First-principles data

Crystal	Space group	Case	Theory	Remark	Result
Cu2 Ir1 Ni1	C2/m	193Ir Mössbauer spectrum	r²SCAN	-	quadrupole splitting (Ir) 1.07 mm/s; field gradient Vzz (Ir) 6.41 ×10²¹ V/m²; field gradient's asymmetry (Ir) 0.73
a-NbYO4 on top of GaN	-	-	r²SCAN	a learned potential made the glass	insulator density 4.746 g/cm³; insulator's optical permittivity 4.052